DFT results

Task: estimate the PBE0@PBE result for ordered Cd0.5Zn0.5Te in P3m1, trigonal.
Answer: calculated bandgap energy 2.18 eV

Task: estimate the DFT-r2SCAN result for a (100)-oriented Ni5Ba2Ge4 surface in C2/m, monoclinic (slab thickness = 5.4 Å).
Answer: calculated bandgap energy 0.00 eV

Task: estimate the r2SCAN+rVV10 result for a (0001)-oriented film of silicon(IV) oxide (with a thickness of about 13 Å).
Answer: calculated bandgap energy 4.34 eV

Measurements on bulk CuAlTe2 (chalcopyrite, I-42d) find a band gap of 2.06 eV (300 K).
Task: estimate the revPBE result for the (110) surface of CuAlTe2 in I-42d (6.5 Å film).
Answer: calculated bandgap energy 0.40 eV